Simulation summary

According to G₀W₀@r2SCAN (with r2SCAN's spin-orbit coupling added), In2Ga3Sb3As2 in Imm2 has a calculated minimum direct band gap (G0W0+SOC) of 0.33 eV and a smallest vertical gap minus band gap by single-shot GW including spin-orbit effects of 0.00 eV.
According to G₀W₀@r2SCAN (with r2SCAN's spin-orbit coupling added), RbK6Li5Ba5Zn6GeF36 in Cm, No. 8 has a calculated minimum direct band gap (G0W0+SOC) of 7.49 eV and a smallest vertical gap minus band gap by single-shot GW including spin-orbit effects of 0.05 eV.
At the G₀W₀@r2SCAN (with r2SCAN's spin-orbit coupling added) level, beta-selenious anhydride in Pmc2_1, No. 26 shows a calculated minimum direct band gap (G0W0+SOC) of 6.15 eV and a smallest vertical gap minus band gap by single-shot GW including spin-orbit effects of 0.24 eV.
According to G₀W₀@r2SCAN, Ti(NO3)4 in P21/c has a calculated minimum direct band gap (G0W0+SOC) of 6.11 eV and a smallest vertical gap minus band gap by single-shot GW including spin-orbit effects of 0.02 eV.
According to G₀W₀@r2SCAN (with r2SCAN's spin-orbit coupling added), Mg3W4Se8Br6 in P312 has a calculated minimum direct band gap (G0W0+SOC) of 1.85 eV and a smallest vertical gap minus band gap by single-shot GW including spin-orbit effects of 0.00 eV.
At the G₀W₀@r2SCAN (with r2SCAN's spin-orbit coupling added) level, Zn5In4As4Te5 in Imm2, No. 44 shows a calculated minimum direct band gap (G0W0+SOC) of 1.06 eV.
At the G₀W₀@r2SCAN (with r2SCAN's spin-orbit coupling added) level, CdBe4Te5 in I-4m2 shows a calculated minimum direct band gap (G0W0+SOC) of 2.66 eV and a smallest vertical gap minus band gap by single-shot GW including spin-orbit effects of 0.00 eV.
According to G₀W₀@r2SCAN (with r2SCAN's spin-orbit coupling added), CaY2O4 in Fd-3m, No. 227 has a calculated minimum direct band gap (G0W0+SOC) of 6.56 eV and a smallest vertical gap minus band gap by single-shot GW including spin-orbit effects of 0.09 eV.
At the G₀W₀@r2SCAN (with r2SCAN's spin-orbit coupling added) level, Ca2Bi2O7 in Pnma, No. 62 shows a calculated minimum direct band gap (G0W0+SOC) of 2.26 eV and a smallest vertical gap minus band gap by single-shot GW including spin-orbit effects of 0.03 eV.
According to G₀W₀@r2SCAN (with r2SCAN's spin-orbit coupling added), CdZn2Te3 in Cc has a calculated minimum direct band gap (G0W0+SOC) of 1.96 eV and a smallest vertical gap minus band gap by single-shot GW including spin-orbit effects of 0.00 eV.
At the G₀W₀@r2SCAN (with r2SCAN's spin-orbit coupling added) level, BaLu2Te4 in R-3m, No. 166 shows a calculated minimum direct band gap (G0W0+SOC) of 2.31 eV and a smallest vertical gap minus band gap by single-shot GW including spin-orbit effects of 0.79 eV.
At the G₀W₀@r2SCAN (with r2SCAN's spin-orbit coupling added) level, m-zirconium(IV) oxide shows a calculated minimum direct band gap (G0W0+SOC) of 5.62 eV and a smallest vertical gap minus band gap by single-shot GW including spin-orbit effects of 0.05 eV.
According to G₀W₀@r2SCAN (with r2SCAN's spin-orbit coupling added), BiInF6 in R-3, No. 148 has a calculated minimum direct band gap (G0W0+SOC) of 7.33 eV and a smallest vertical gap minus band gap by single-shot GW including spin-orbit effects of 0.38 eV.
According to G₀W₀@r2SCAN (with r2SCAN's spin-orbit coupling added), rutile germanium(IV) oxide in P4_2/mnm, No. 136 has a calculated minimum direct band gap (G0W0+SOC) of 4.30 eV and a smallest vertical gap minus band gap by single-shot GW including spin-orbit effects of 0.00 eV.
According to G₀W₀@r2SCAN (with r2SCAN's spin-orbit coupling added), Ag2MgSiTe4 in I-42m has a calculated minimum direct band gap (G0W0+SOC) of 1.45 eV and a smallest vertical gap minus band gap by single-shot GW including spin-orbit effects of 0.00 eV.
At the G₀W₀@r2SCAN (with r2SCAN's spin-orbit coupling added) level, InClF2 in Cmcm, No. 63 shows a calculated minimum direct band gap (G0W0+SOC) of 5.31 eV and a smallest vertical gap minus band gap by single-shot GW including spin-orbit effects of 0.00 eV.
According to G₀W₀@r2SCAN (with r2SCAN's spin-orbit coupling added), CaGa2O4 in P21/c has a calculated minimum direct band gap (G0W0+SOC) of 5.53 eV and a smallest vertical gap minus band gap by single-shot GW including spin-orbit effects of 0.00 eV.
According to G₀W₀@r2SCAN (with r2SCAN's spin-orbit coupling added), Sr3Zn2As2S2 in R-3m, No. 166 has a calculated minimum direct band gap (G0W0+SOC) of 1.57 eV and a smallest vertical gap minus band gap by single-shot GW including spin-orbit effects of 0.03 eV.
According to G₀W₀@r2SCAN (with r2SCAN's spin-orbit coupling added), In3AsSe6 in P-1, No. 2 has a calculated minimum direct band gap (G0W0+SOC) of 2.06 eV and a smallest vertical gap minus band gap by single-shot GW including spin-orbit effects of 0.52 eV.
At the G₀W₀@r2SCAN (with r2SCAN's spin-orbit coupling added) level, RbGeI2Cl in Cm, No. 8 shows a calculated minimum direct band gap (G0W0+SOC) of 1.26 eV and a smallest vertical gap minus band gap by single-shot GW including spin-orbit effects of 0.00 eV.
According to G₀W₀@r2SCAN (with r2SCAN's spin-orbit coupling added), Tl(SO4)F in C2/c, No. 15 has a calculated minimum direct band gap (G0W0+SOC) of 4.56 eV and a smallest vertical gap minus band gap by single-shot GW including spin-orbit effects of 0.00 eV.
According to G₀W₀@r2SCAN (with r2SCAN's spin-orbit coupling added), Ca3GeSe2S2 in Cc has a calculated minimum direct band gap (G0W0+SOC) of 2.02 eV and a smallest vertical gap minus band gap by single-shot GW including spin-orbit effects of 0.00 eV.
According to G₀W₀@r2SCAN (with r2SCAN's spin-orbit coupling added), half-Heusler lithium zinc arsenide has a calculated minimum direct band gap (G0W0+SOC) of 1.69 eV and a smallest vertical gap minus band gap by single-shot GW including spin-orbit effects of 0.00 eV.
According to G₀W₀@r2SCAN (with r2SCAN's spin-orbit coupling added), Al2Ge3Se2 in R-3m has a calculated minimum direct band gap (G0W0+SOC) of 1.28 eV and a smallest vertical gap minus band gap by single-shot GW including spin-orbit effects of 0.11 eV.
At the G₀W₀@r2SCAN (with r2SCAN's spin-orbit coupling added) level, Ba2BeAl2Si3O12 in R3, No. 146 shows a calculated minimum direct band gap (G0W0+SOC) of 7.53 eV and a smallest vertical gap minus band gap by single-shot GW including spin-orbit effects of 0.05 eV.
According to G₀W₀@r2SCAN (with r2SCAN's spin-orbit coupling added), BeAl2SbAsTe in P3m1, No. 156 has a calculated minimum direct band gap (G0W0+SOC) of 1.33 eV and a smallest vertical gap minus band gap by single-shot GW including spin-orbit effects of 0.00 eV.
At the G₀W₀@r2SCAN (with r2SCAN's spin-orbit coupling added) level, corundum-type diindium trioxide in R-3c, No. 167 shows a calculated minimum direct band gap (G0W0+SOC) of 3.03 eV and a smallest vertical gap minus band gap by single-shot GW including spin-orbit effects of 0.04 eV.
At the G₀W₀@r2SCAN (with r2SCAN's spin-orbit coupling added) level, PbMo2O5(SeO3)2 in P-1, No. 2 shows a calculated minimum direct band gap (G0W0+SOC) of 4.26 eV and a smallest vertical gap minus band gap by single-shot GW including spin-orbit effects of 0.18 eV.
According to G₀W₀@r2SCAN (with r2SCAN's spin-orbit coupling added), Be3WN4 in P-43m, No. 215 has a calculated minimum direct band gap (G0W0+SOC) of 4.62 eV and a smallest vertical gap minus band gap by single-shot GW including spin-orbit effects of 0.09 eV.
According to G₀W₀@r2SCAN (with r2SCAN's spin-orbit coupling added), Cs3CaH5 in Immm, No. 71 has a calculated minimum direct band gap (G0W0+SOC) of 4.88 eV and a smallest vertical gap minus band gap by single-shot GW including spin-orbit effects of 0.00 eV.
At the G₀W₀@r2SCAN (with r2SCAN's spin-orbit coupling added) level, LiNbO3-type ZnSnO3 in R3c shows a calculated minimum direct band gap (G0W0+SOC) of 3.67 eV and a smallest vertical gap minus band gap by single-shot GW including spin-orbit effects of 0.00 eV.
According to G₀W₀@r2SCAN (with r2SCAN's spin-orbit coupling added), CsRb2VSe3S in Pnma, No. 62 has a calculated minimum direct band gap (G0W0+SOC) of 2.85 eV.